{"compound": "monoclinic ordered Cs0.5Rb1.5PbSn", "space_group": "Pm, #6", "method": "PET-OMAD-S (machine-learned potential)", "bulk modulus [GPa]": 13}
{"compound": "tetragonal CoPt2Ni5", "space_group": "I4/mmm, #139", "method": "OFR2", "remark": "doubtful: it includes the strain energy of another functional's geometry", "formation energy [eV per atom]": -0.02}
{"compound": "tetragonal CsMg4SbP2", "space_group": "P4/mmm, #123", "method": "GGA-PBEsol", "remark": "doubtful", "static dielectric constant": 15.0}
{"compound": "cubic TaAgCu4", "space_group": "F-43m, #216", "method": "SevenNet-l3i5 (machine-learned potential)", "shear modulus (Hill average) [GPa]": 41.25, "Young's modulus (Hill average) [GPa]": 114.1, "elastic constant C11 [GPa]": 198.9, "elastic constant C12 [GPa]": 142.9, "elastic constant C44 [GPa]": 53.48, "Poisson's ratio (Hill average)": 0.382}
{"compound": "Co2Ni2SnSi", "space_group": "Pmc21", "method": "GGA-PBEsol", "density of states within about 0.4 eV of the Fermi level [states/eV per atom]": 0.979, "largest spin moment on one atom [μB]": 0.064}
{"compound": "trigonal InHgGaF6", "space_group": "P312, #149", "method": "HSE", "remark": "doubtful: it includes the strain energy of another functional's geometry", "formation energy [eV per atom]": -2.11}
{"compound": "4H hexagonal elemental silver", "system": "-3% [0001] uniaxial strain, lateral dimensions fixed", "method": "mBEEF", "density of states within about 0.2 eV of the Fermi level [states/eV per atom]": 0.265, "mean Fermi velocity [10⁵ m/s]": 14.20}
{"compound": "trigonal ordered CsLaTe0.5Se1.5", "space_group": "P3m1, #156", "system": "(11-20) in-plane biaxial strain of +1%", "method": "GGA-PBEsol", "volume [Å³ per atom]": 36.8}
{"compound": "tetragonal calcium indium sulfide (CaIn2S4)", "space_group": "I422, #97", "method": "r²SCAN", "hole mass (harmonic mean over directions) [m_e]": 0.795}
{"compound": "monoclinic ordered Mo0.5W0.5Pt2Si3", "space_group": "Pm, #6", "method": "r²SCAN", "density of states within about 0.4 eV of the Fermi level [states/eV per atom]": 0.200}
{"compound": "monoclinic Al2TeS4", "space_group": "C2/m, #12", "system": "+1.5% shear, axes [010] and [100]", "method": "r2SCAN+D3(BJ)", "electron effective mass [electron masses]": 0.43}
{"compound": "tetragonal ZrTaFe2Ir2Ga2", "space_group": "P-4m2, #115", "method": "r²SCAN", "formation energy [eV per atom]": -0.46}
{"compound": "cubic perovskite cesium magnesium fluoride", "method": "GGA-PBEsol", "volume [Å³ per atom]": 14.6}
{"compound": "rhombohedral AlB3As4", "space_group": "R3m, #160", "system": "under uniaxial strain of +1% in the [1-100] direction", "method": "GFN1-xTB (tight binding)", "volume [Å³ per atom]": 15.1}
{"compound": "rhombohedral NaF2H", "space_group": "R-3m, #166", "method": "GGA-PBEsol", "static dielectric constant": 4.5}
{"compound": "monoclinic SnTa2O6", "space_group": "C2/c, #15", "method": "GGA-PBEsol", "formation energy [eV per atom]": -2.56}